Computed values

PBEsol run on monoclinic NbLaBa₂O₆ (space group C2/m, monoclinic), +4.5% shear deformation between [010] and [100] (remark: doubtful) finished: hole effective mass mh* harmonically averaged over directions = 2.026 m0
B3LYP run on tetragonal Zn₄CsP₂As (space group P4/mmm, tetragonal) finished: calculated band gap = 1.19 eV